{"compound": "L12 trinickel silicide", "system": "spin polarization neglected", "method": "DFT (r2SCAN)", "calculated density [g/cc]": 8.15, "cohesive energy (E_coh) [eV per atom]": 5.09, "N(EF) [per eV per atom]": 0.508, "experimental value": "Ni3Si (cubic, Pm-3m): density = 7.9 g/cm³"}
{"compound": "LiCrVO3", "space_group": "C2/m", "method": "r2SCAN+U", "calculated density [g/cc]": 4.76, "decomposition energy (negative if stable) [meV per atom]": 14}
{"compound": "Cu3CdTi4O12", "space_group": "Im-3", "method": "DFT (r2SCAN)", "calculated density [g/cc]": 5.66, "decomposition energy (negative if stable) [meV per atom]": 28, "cohesive energy (E_coh) [eV per atom]": 5.61}
{"compound": "Ca2C", "space_group": "Fm-3m", "method": "DFT (r2SCAN)", "calculated density [g/cc]": 2.50, "cohesive energy (E_coh) [eV per atom]": 3.70}
{"compound": "Be4BP", "space_group": "I4_1/amd", "method": "DFT (r2SCAN)", "calculated density [g/cc]": 2.24, "decomposition energy (negative if stable) [meV per atom]": 38, "cohesive energy (E_coh) [eV per atom]": 4.27, "N(EF) [per eV per atom]": 0.01}
{"compound": "LaSeCl", "space_group": "Pnma", "method": "r2SCAN+rVV10", "calculated density [g/cc]": 5.59, "decomposition energy (negative if stable) [meV per atom]": -26, "cohesive energy (E_coh) [eV per atom]": 5.36}
{"compound": "ilmenite sodium metaantimonate", "system": "spin polarization neglected", "method": "DFT (r2SCAN)", "calculated density [g/cc]": 4.94, "cohesive energy (E_coh) [eV per atom]": 4.22, "experimental value": "NaSbO3 (brizziite, R-3): density = 4.95 g/cm³ (calculated from X-ray cell)"}
{"compound": "Ba3FeTe4Br", "space_group": "I4/mcm", "method": "DFT (PBE)", "calculated density [g/cc]": 5.42, "decomposition energy (negative if stable) [meV per atom]": 111, "cohesive energy (E_coh) [eV per atom]": 3.72}
{"compound": "Co2CrSi", "space_group": "I4/mmm", "method": "DFT (PBE)", "calculated density [g/cc]": 7.45, "cohesive energy (E_coh) [eV per atom]": 4.99, "N(EF) [per eV per atom]": 0.45}
{"compound": "Cs2CuVTe4", "space_group": "Fddd", "method": "DFT (PBE)", "calculated density [g/cc]": 4.61, "decomposition energy (negative if stable) [meV per atom]": -48, "cohesive energy (E_coh) [eV per atom]": 3.14}
{"compound": "Th3NbSn4Ge", "space_group": "Cmcm", "method": "DFT (r2SCAN)", "calculated density [g/cc]": 9.49, "decomposition energy (negative if stable) [meV per atom]": 41, "cohesive energy (E_coh) [eV per atom]": 5.16, "N(EF) [per eV per atom]": 0.43}
{"compound": "Be3P4O13", "space_group": "P1", "method": "DFT (r2SCAN)", "calculated density [g/cc]": 2.44, "decomposition energy (negative if stable) [meV per atom]": 26, "cohesive energy (E_coh) [eV per atom]": 5.64}
{"compound": "LaPt3", "space_group": "Pm-3m", "method": "DFT (r2SCAN)", "calculated density [g/cc]": 16.07, "cohesive energy (E_coh) [eV per atom]": 6.13, "N(EF) [per eV per atom]": 0.58}
{"compound": "Ca2ZnP2", "space_group": "Cmc2_1", "method": "LAK", "calculated density [g/cc]": 3.08, "decomposition energy (negative if stable) [meV per atom]": -52}
{"compound": "RbY2SbS5", "space_group": "P2_1/c", "method": "DFT (r2SCAN)", "calculated density [g/cc]": 3.73, "decomposition energy (negative if stable) [meV per atom]": 17, "cohesive energy (E_coh) [eV per atom]": 4.63}
{"compound": "NaAlGeO4", "space_group": "Pnma", "system": "no spin", "method": "DFT (r2SCAN)", "calculated density [g/cc]": 4.74, "cohesive energy (E_coh) [eV per atom]": 5.24}
{"compound": "Ce2CrN3", "space_group": "Immm", "method": "DFT (r2SCAN)", "calculated density [g/cc]": 7.59, "decomposition energy (negative if stable) [meV per atom]": -59, "cohesive energy (E_coh) [eV per atom]": 5.78, "N(EF) [per eV per atom]": 0.38}
{"compound": "AsHBr2", "space_group": "Cmc2_1", "method": "rev-vdW-DF2", "calculated density [g/cc]": 3.98}
{"compound": "La4Pb3", "space_group": "I-43d", "method": "r2SCAN+rVV10", "calculated density [g/cc]": 8.14, "cohesive energy (E_coh) [eV per atom]": 4.59, "N(EF) [per eV per atom]": 0.053}
{"compound": "nickel(II) metaborate (NiB2O4)", "space_group": "C2/c", "method": "DFT (PBE)", "calculated density [g/cc]": 4.36, "decomposition energy (negative if stable) [meV per atom]": 77, "cohesive energy (E_coh) [eV per atom]": 6.10}
{"compound": "rutile chromium(IV) oxide", "method": "hybrid DFT (HSE06)", "calculated density [g/cc]": 5.00, "experimental value": "density = 4.89 g/cm³ (rutile, X-ray density)"}
{"compound": "BiMnSe2I", "space_group": "C2/m", "method": "DFT (r2SCAN)", "calculated density [g/cc]": 6.47, "decomposition energy (negative if stable) [meV per atom]": 11, "cohesive energy (E_coh) [eV per atom]": 3.02}
{"compound": "Na2Ca2Cu5O10", "space_group": "C2/m", "method": "DFT (r2SCAN)", "calculated density [g/cc]": 4.30, "cohesive energy (E_coh) [eV per atom]": 4.28, "N(EF) [per eV per atom]": 0.20}
{"compound": "Cs2KGaBr6", "space_group": "Fm-3m", "method": "r2SCAN+rVV10", "calculated density [g/cc]": 4.06, "decomposition energy (negative if stable) [meV per atom]": 60, "cohesive energy (E_coh) [eV per atom]": 3.04}